We ran r2SCAN on AlNi6Ta (P63/mmc, hexagonal) and found that its CIELAB lightness L* is 82, its redness (a*) is 1, its b* value is 0.00 and its colour coordinate C* (CIELAB) is 1.

We ran r2SCAN on Ni2PtSc4Zn (R-3m, rhombohedral) and found that its CIELAB lightness L* is 69, its redness (a*) is 3, its b* value is 2 and its colour coordinate C* (CIELAB) is 3.

We ran r2SCAN+rVV10 on PtS6V2 (C2/m, monoclinic) and found that its CIELAB lightness L* is 68, its redness (a*) is 1, its b* value is -3 and its colour coordinate C* (CIELAB) is 3.

We ran r2SCAN on HfMn5Nb4 (P4/mmm, tetragonal) and found that its CIELAB lightness L* is 83, its redness (a*) is -1, its b* value is 1 and its colour coordinate C* (CIELAB) is 1.

We ran r2SCAN on CaS4Sc2Y (P2/m, monoclinic) and found that its CIELAB lightness L* is 73, its redness (a*) is 7, its b* value is 64 and its colour coordinate C* (CIELAB) is 65.

When In4Sr3Y (P4/mmm, tetragonal) is calculated with r2SCAN, the CIELAB lightness L* is 81, the redness (a*) is 3, the b* value is -2 and the colour coordinate C* (CIELAB) is 3.

When OOsPY (P4/nmm, tetragonal) is calculated with r2SCAN, the CIELAB lightness L* is 71, the redness (a*) is -5, the b* value is 7 and the colour coordinate C* (CIELAB) is 9.

We ran r2SCAN on LaNi2GeN (Cmcm) and found that its CIELAB lightness L* is 75, its redness (a*) is 2, its b* value is 7 and its colour coordinate C* (CIELAB) is 7.

When La2NiPd3Ge4 (P-4m2) is calculated with r2SCAN, the CIELAB lightness L* is 75, the redness (a*) is -1, the b* value is 8 and the colour coordinate C* (CIELAB) is 8.

When BaPdZn2 (R-3m) is calculated with r2SCAN, the CIELAB lightness L* is 81, the redness (a*) is -3, the b* value is 13 and the colour coordinate C* (CIELAB) is 14.

When As3Ca2GaPd4 (P-4m2, tetragonal) is calculated with r2SCAN, the CIELAB lightness L* is 80, the redness (a*) is -3, the b* value is 24 and the colour coordinate C* (CIELAB) is 25.

When MnRh2Y (Fm-3m, cubic) is calculated with r2SCAN, the CIELAB lightness L* is 77, the redness (a*) is 3, the b* value is 6 and the colour coordinate C* (CIELAB) is 6.